## GeIn2Te in #122, +1.6% biaxial strain in (001), no Poisson relaxation
SG4 results
remark: without LO-TO splitting
maximum zone-center phonon frequency (no LO-TO splitting): 229 cm-1